{"compound": "orthorhombic LaYPdZn", "space_group": "Amm2, No. 38", "method": "MACE-MPA-0 (machine-learned potential)", "E_form [eV atom⁻¹]": -0.58}
{"compound": "Mo4GaC2As", "space_group": "P-6m2", "method": "optB88-vdW", "E_form [eV atom⁻¹]": -0.12}
{"compound": "cubic HfZr₃Ru₄Sb₄", "space_group": "P4̄3m, No. 215", "method": "r2SCAN+SOC", "E_form [eV atom⁻¹]": -0.65}
{"compound": "Li2GeMoN4", "space_group": "I-4", "method": "DFT (r2SCAN)", "remark": "doubtful: two programs disagree under PBEsol", "E_form [eV atom⁻¹]": -0.56}
{"compound": "SrRh2B2N", "space_group": "I4/mmm", "method": "DFT (PBEsol)", "E_form [eV atom⁻¹]": -0.82}
{"compound": "BaMgGe", "space_group": "P4/nmm", "method": "vdW-DF3-opt1", "remark": "doubtful: it includes the strain energy of another functional's geometry", "E_form [eV atom⁻¹]": -0.60}
{"compound": "tetragonal Sn₄C₅", "space_group": "I4/m, No. 87", "method": "DFT (PBEsol)", "E_form [eV atom⁻¹]": 1.69}
{"compound": "rhombohedral GeBi₂STe₃", "space_group": "R3m, No. 160", "method": "DFT (LDA)", "remark": "doubtful: it includes the strain energy of another functional's geometry", "E_form [eV atom⁻¹]": -0.22}
{"compound": "Mg3Pt6CoNi2", "space_group": "C2/m", "method": "SOGGA", "E_form [eV atom⁻¹]": -0.40}
{"compound": "SnSi6C", "space_group": "Cm", "method": "PET-OMAD-S (machine-learned potential)", "E_form [eV atom⁻¹]": 0.18}
{"compound": "tetragonal TiNi₂Si₂", "space_group": "I4/mmm, No. 139", "method": "optB86b-vdW", "E_form [eV atom⁻¹]": -0.63}
{"compound": "tetragonal Hf₂CN", "space_group": "I4₁/amd, No. 141", "method": "DFT (LDA)", "E_form [eV atom⁻¹]": -1.69}
{"compound": "tetragonal Sr₂La₄Pd₃Pt₃", "space_group": "I4/mmm, No. 139", "method": "r2SCAN+SOC", "remark": "doubtful: it includes the strain energy of another functional's geometry", "E_form [eV atom⁻¹]": -0.89}
{"compound": "tetragonal BeCu₂Cl₄", "space_group": "I4̄2m, No. 121", "method": "DFT (r2SCAN)", "E_form [eV atom⁻¹]": -1.03}
{"compound": "trigonal BaSbAsO₆", "space_group": "P312, No. 149", "method": "DFT (PBEsol)", "E_form [eV atom⁻¹]": -1.88}
{"compound": "rhombohedral Zr₃S₂Se₄", "space_group": "R3, No. 146", "method": "PET-OMat-S+D3(BJ) (machine-learned potential)", "E_form [eV atom⁻¹]": -1.45}
{"compound": "KSr2AsO", "space_group": "P4/mmm", "method": "DFT (r2SCAN)", "E_form [eV atom⁻¹]": -1.69}
{"compound": "NiIn6", "space_group": "P4/mmm", "method": "DFT (r2SCAN)", "E_form [eV atom⁻¹]": -0.02}
{"compound": "tetragonal TeO₂", "space_group": "P4₂/mbc, No. 135", "method": "MACE-MPA-0+D3(BJ) (machine-learned potential)", "E_form [eV atom⁻¹]": -1.20, "measured": "TeO2 (P41212): formation enthalpy = -77.1 kcal/mol (298 K)"}
{"compound": "Al2Zr2O7", "space_group": "Fd-3m", "method": "DFT (PBEsol)", "E_form [eV atom⁻¹]": -2.61}
{"compound": "Cs2PdF3Cl", "space_group": "Amm2", "method": "PBEsol+SOC", "remark": "doubtful: it includes the strain energy of another functional's geometry", "E_form [eV atom⁻¹]": -2.00}
{"compound": "tetragonal SrHg₂In₂", "space_group": "I4/mmm, No. 139", "method": "OFR2", "E_form [eV atom⁻¹]": -0.41}
{"compound": "hexagonal BaGeSi", "space_group": "P6̄m2, No. 187", "method": "DFT (PBEsol)", "E_form [eV atom⁻¹]": -0.45}
{"compound": "tetragonal Y₃PdAg₂", "space_group": "P4/mmm, No. 123", "method": "mBEEF", "E_form [eV atom⁻¹]": -0.63}
{"compound": "trigonal Sn₃TeS₃Se₂", "space_group": "P3m1, No. 156", "method": "r2SCAN+D3(BJ)", "E_form [eV atom⁻¹]": -0.43}
{"compound": "tetragonal W₂TaB₂", "space_group": "P4/mbm, No. 127", "method": "DFT (LDA)", "E_form [eV atom⁻¹]": -0.40}
{"compound": "orthorhombic InAuSb₂", "space_group": "Pmm2, No. 25", "method": "PBEsol+SOC", "remark": "doubtful: it includes the strain energy of another functional's geometry", "E_form [eV atom⁻¹]": 0.01}
{"compound": "hexagonal TiW₂N₃", "space_group": "P6₃mc, No. 186", "method": "rSCAN", "remark": "doubtful: it includes the strain energy of another functional's geometry", "E_form [eV atom⁻¹]": -0.63}
{"compound": "TiSnS2Se2", "space_group": "P-3m1", "method": "DFT (LDA)", "E_form [eV atom⁻¹]": -0.81}
{"compound": "tetragonal Cu₃Ir", "space_group": "I4/mmm, No. 139", "method": "TM", "E_form [eV atom⁻¹]": 0.16}
{"compound": "VPd", "space_group": "Pmma", "method": "MACE-MPA-0 (machine-learned potential)", "E_form [eV atom⁻¹]": -0.17}
{"compound": "CaWO4", "space_group": "P2/c", "method": "DFT (PBEsol)", "E_form [eV atom⁻¹]": -2.69, "measured": "CaWO4 (scheelite, I41/a): formation enthalpy = -1645.2 kJ/mol (298 K)"}